Simulation summary

compound & system & functional & remark & result \\
\hline
amorphous gallium zinc oxide with an atomic Ga:Zn ratio of 5:1 & O atom (bonded to 2 Ga and 1 Zn at 1.82 to 2.07 Å), defect-free quenched configuration #8 & r2SCAN meta-GGA & such values missed their lab check; a learned potential made the glass; the sign means little, as η is near 1 & ¹⁷O C_Q 4.39 MHz; asymmetry η_Q of the quadrupole coupling tensor 0.93 \\
amorphous gallium zinc oxide with an atomic Ga:Zn ratio of 1:5 & O atom (bonded to 4 Zn; 3.39 Å from the defect) at interstitial H (charge -1; as H on metal; nearest metals Zn at 1.7 Å, Zn at 1.7 Å, Zn at 2.2 Å, Zn at 2.8 Å and Zn at 3.4 Å) & HSE06 on r²SCAN geometries & such values missed their lab check; a learned potential made the glass; usually not the lowest form at this charge & ¹⁷O C_Q -1.35 MHz \\
amorphous gallium zinc oxide with an atomic Ga:Zn ratio of 2:1 & O atom (bonded to 2 Ga and 1 Zn at 1.83 to 1.95 Å) (the 4th highest in coupling of 4 such), defect-free quenched configuration #6 & r2SCAN meta-GGA & such values missed their lab check; a learned potential made the glass & ¹⁷O C_Q 4.62 MHz; asymmetry η_Q of the quadrupole coupling tensor 0.36 \\
amorphous In-Ga oxide (In:Ga = 1:2) & O atom (bonded to 3 Ga; 3.85 Å from the defect) at interstitial H (charge -1; as H on metal; nearest metals Ga at 1.7 Å, In at 2.1 Å, Ga at 2.5 Å, Ga at 3.1 Å and Ga at 3.4 Å) & LAK on r²SCAN geometries & such values missed their lab check; a learned potential made the glass; usually not the lowest form at this charge & ¹⁷O C_Q 5.59 MHz \\
amorphous indium gallium oxide with an atomic In:Ga ratio of 2:1 & O atom (bonded to 3 In and 1 Ga at 1.89 to 2.44 Å), defect-free quenched configuration #6 & HSE06 on r²SCAN geometries & such values missed their lab check; a learned potential made the glass & ¹⁷O C_Q -2.84 MHz \\
amorphous indium zinc oxide with an atomic In:Zn ratio of 1:2 & O atom (bonded to 2 In and 2 Zn at 1.94 to 2.20 Å), defect-free quenched configuration #6 & r2SCAN meta-GGA & such values missed their lab check; a learned potential made the glass & ¹⁷O C_Q -2.05 MHz; asymmetry η_Q of the quadrupole coupling tensor 0.70 \\
amorphous In-Ga-Zn-O (In:Ga:Zn = 1:4:1) & O atom (neighbours Ga at 1.81 Å (which has 4 O), Zn at 1.88 Å (4 O), Zn at 2.05 Å (4 O); 2.63 Å from the defect) at an O vacancy (charge +2; the missing O was bonded to 2 In and 1 Ga; nearest metals In at 2.3 Å, Ga at 2.7 Å, In at 2.8 Å, Ga at 3.1 Å and Ga at 3.3 Å) & HSE06 on r²SCAN geometries & such values missed their lab check; a learned potential made the glass & ¹⁷O C_Q -5.31 MHz; asymmetry η_Q of the quadrupole coupling tensor 0.71 \\
amorphous In-Zn oxide (In:Zn = 1:3) & O atom (bonded to 1 In and 4 Zn at 1.99 to 2.31 Å), defect-free, quenched sample 7 & HSE06 on r²SCAN geometries & such values missed their lab check; a learned potential made the glass & ¹⁷O C_Q 2.06 MHz \\